Sn3Bi (Immm) was studied in r²SCAN+rVV10, where its resistivity–mean free path product along the worst axis equals 9.30 ×10⁻¹⁶ Ω m².

FeNi3As2 (P-1) was studied in r2SCAN, where its resistivity–mean free path product along the worst axis equals 26.5 ×10⁻¹⁶ Ω m².

Within r²SCAN+rVV10, Y4BiTe2Se (P2/m) is found to have a resistivity–mean free path product along the worst axis of 31.9 ×10⁻¹⁶ Ω m².

Within r2SCAN, Mg3RhAl3Ge2 (P-62m) is found to have a resistivity–mean free path product along the worst axis of 13.3 ×10⁻¹⁶ Ω m².